DFT results

[DFT-r2SCAN] an extra Re atom in amorphous W4N, relaxed from the largest voids, mean over sites (remark: a learned potential made the glass): Bader charge of Re (at rest) = -0.38 e, Bader volume of Re (at rest) = 16.7 Å³, magnetic moment of Re (at rest) = 0 μB, distance from Re to its nearest atom (at rest) = 2.20 Å
[DFT-r2SCAN] substitutional Re on the W site in amorphous Ni₅₅W₄₅, average over sites (remark: a learned potential made the glass): Bader charge of Re = -0.29 e, Bader volume of Re = 16.9 Å³, magnetic moment of Re = 0 μB, distance from Re to its nearest atom = 2.51 Å
[DFT-r2SCAN] excess Re atom in non-crystalline Ru₃₇Ta₃₇N₂₆, relaxation started from the biggest holes in the network, averaged over sites (remark: a learned potential made the glass): Bader charge of Re (at the easiest hop's saddle) = 0.34 e, Bader volume of Re (at the easiest hop's saddle) = 16.6 Å³, magnetic moment of Re (at the easiest hop's saddle) = 0 μB, distance from Re to its nearest atom (at the easiest hop's saddle) = 2.00 Å
[DFT-r2SCAN] TiB₂ [P6/mmm], one excess Re atom, on a B site, having kicked out the B atom: Bader charge of Re = -0.66 e, magnetic moment of Re = 0 μB, relaxation volume = 27.6 Å³, shortest Re-B distance = 1.95 Å, shortest Re-Ti distance = 2.51 Å
[DFT-r2SCAN] excess Re atom in non-crystalline W₅₀Si₂₀N₃₀, relaxation started from the biggest holes in the network, averaged over sites (remark: a learned potential made the glass): Bader charge of Re (at the easiest hop's saddle) = -0.02 e, Bader volume of Re (at the easiest hop's saddle) = 16.7 Å³, magnetic moment of Re (at the easiest hop's saddle) = 0 μB, distance from Re to its nearest atom (at the easiest hop's saddle) = 2.12 Å
[DFT-r2SCAN] substitutional Re on the Ru site in amorphous Ru₇₀Ta₃₀, average over sites (remark: a learned potential made the glass): Bader charge of Re = -0.17 e, Bader volume of Re = 15.9 Å³, magnetic moment of Re = 0 μB, distance from Re to its nearest atom = 2.50 Å
[DFT-r2SCAN] Al₃Nb [I4/mmm], Re_Al center, lowest-energy inequivalent site: Bader charge of Re = -3.40 e, magnetic moment of Re = 0 μB, relaxation volume = 2.7 Å³, shortest Re-Nb distance = 2.68 Å, shortest Re-Al distance = 2.69 Å
[DFT-r2SCAN] Ti₂CN [I4₁/amd], Re_Ti center, alloy with an ordered atomic arrangement: Bader charge of Re = 1.34 e, magnetic moment of Re = 0 μB, relaxation volume = 0.1 Å³, shortest Re-C distance = 2.04 Å, shortest Re-N distance = 2.16 Å
[DFT-r2SCAN] AlMo₃ [Pm3̄n], Re_Mo center: Bader charge of Re = -1.64 e, magnetic moment of Re = 0 μB, relaxation volume = -1.2 Å³, shortest Re-Mo distance = 2.48 Å, shortest Re-Al distance = 2.75 Å
[r2SCAN+rVV10] one Re atom on suspended single-layer 1H-WS₂ with a pair of neighbouring V_S in the upper face, relaxed adsorption geometry, approach from above: Bader charge of Re = 0.09 e, Hirshfeld moment of Re = 2.32 μB, net spin moment = 3 μB, shortest Re-W distance = 2.52 Å